Computed values

transition-state theory on optB88-vdW//r2SCAN+rVV10 run on amorphous Al2O3 with 7.2×10¹⁴ OH/cm², reaction Si2H6 → SiH2(SiH3)* + H*, 1.11 nm² periodic slab, gas held at 10 Pa (remark: r2SCAN+rVV10 missed its lab check on sticking probabilities; a lower path may exist; includes a surface proton's move; one patch of a glass that a learned potential made; the saddle may be that of another motion; the slab has a lower form; with estimated vibrations) finished: log10 of the rate constant from the adsorbed state in s⁻¹ at 250 °C = -1.9
transition-state theory on HSE06-D3(BJ)//r2SCAN+rVV10 run on SiOCH, modeled as methylated amorphous SiO2 with 2.8 Si-CH3 and 1.4 OH per nm², reaction O-[C3H9Si]* + Hf(NMe2)4 → O-Hf(NMe2)3* + [C3H9Si]NMe2 (Hf(NMe2)4 = tetrakis(dimethylamido)hafnium) at a full inhibitor layer of (dimethylamino)trimethylsilane (bound by SiMe3(NMe2) + H* → SiC3H9* + C2H7N; 0.7 per nm²), 1.45 nm² periodic slab, gas held at 10 Pa (remark: not checked against measurements; an unconfirmed saddle; one patch of a glass that a learned potential made; the slab may have a lower form; with estimated vibrations) finished: log10 of the rate constant from the adsorbed state in s⁻¹ at 250 °C = -6.0
transition-state theory on HSE06-D3(BJ)//r2SCAN+rVV10 run on amorphous HfO2 with 6.7×10¹⁴ OH/cm², reaction Ta(NMe2)5 → Ta(NMe2)4* + NMe2* (with one of the surface's OH pulled off it and onto the Ta, so that the unit has no bond to the surface; Ta(NMe2)5 = pentakis(dimethylamido)tantalum), 1.19 nm² periodic slab, gas held at 10 Pa (remark: r2SCAN+rVV10 missed its lab check on sticking probabilities; a lower, reacted state exists; one patch of a glass that a learned potential made; with estimated vibrations) finished: log10 of the rate constant from the adsorbed state in s⁻¹ at 250 °C = 3.4
transition-state theory on rev-vdW-DF2//r2SCAN+rVV10 run on a-Si3N4 with 4.3 NH2/nm² and 4.3 NH/nm², reaction N-H* + Ru(PhEt)(Et-chd) → N-Ru(Et-chd)(PhEt·H)* (Ru(PhEt)(Et-chd) = (1-ethyl-1,4-cyclohexadiene)(ethylbenzene)ruthenium) at a full inhibitor layer of acetylacetone (enol) (bound by Hacac + NH2* → C5H7O2* + NH3; 3.4 per nm²), 1.16 nm² periodic slab, gas held at 10 Pa (remark: not checked against measurements; crowded by its periodic images; from a constrained structure, not a true saddle; its edge-sharing tetrahedra may be unusually reactive; one patch of a glass that a learned potential made; the slab has a lower form; with estimated vibrations) finished: log10 of the rate constant from the adsorbed state in s⁻¹ at 250 °C = -65.7
transition-state theory on rev-vdW-DF2//r2SCAN+rVV10 run on clean (0001) surface of ruthenium, reaction Ru(PhEt)(Et-chd) → Ru(PhEt)* + Et-chd* (Ru(PhEt)(Et-chd) = (1-ethyl-1,4-cyclohexadiene)(ethylbenzene)ruthenium) at a full inhibitor layer of butylphosphonic acid (bound by BuPO3H2 → PC4H10O3* + ½ H2; 5.7 per nm²), less one molecule per cell,, 1.57 nm² periodic slab, gas held at 10 Pa (remark: not checked against measurements; from a constrained structure, not a true saddle; its electronic state is in doubt; the inhibitors move aside, over an unknown barrier; the reference layer relaxed to a lower form; with estimated vibrations) finished: log10 of the rate constant from the adsorbed state in s⁻¹ at 250 °C = -61.7
transition-state theory on optB88-vdW//r2SCAN+rVV10 run on clean (110) surface of tungsten, reaction Ta(NtBu)(NMe2)3 → Ta(NtBu)(NMe2)2* + NMe2* (Ta(NtBu)(NMe2)3 = (tert-butylimido)tris(dimethylamido)tantalum), 1.13 nm² periodic slab, gas held at 10 Pa (remark: r2SCAN+rVV10 missed its lab check on sticking probabilities) finished: log10 of the rate constant from the adsorbed state in s⁻¹ at 250 °C = 10.6
transition-state theory on optB88-vdW//r2SCAN+rVV10 run on clean (110) surface of molybdenum, reaction Zr(NMe2)4 → Zr(NMe2)3* + NMe2* (Zr(NMe2)4 = tetrakis(dimethylamido)zirconium), 1.12 nm² periodic slab, gas held at 10 Pa (remark: r2SCAN+rVV10 missed its lab check on sticking probabilities; a higher saddle may lie on the way; crowded by its periodic images) finished: log10 of the rate constant from the adsorbed state in s⁻¹ at 250 °C = 8.9